| compound | system | method | result |
|---|---|---|---|
| gallium arsenide | Te_As-Be_Ga associate, charge state 0, C_3v symmetry | RPBE at r2SCAN's lattice | mean distance from Be to 3 As neighbours (for the defect's Be, 64-site cell, one k-point) 2.242 Å |
| aluminum arsenide | Va_As-Be_Al associate, defect charge -1, Cs point symmetry | r2SCAN | mean distance from Be to 3 As neighbours (for the defect's Be, 64-site cell, one k-point) 2.224 Å; net spin moment 1 μB |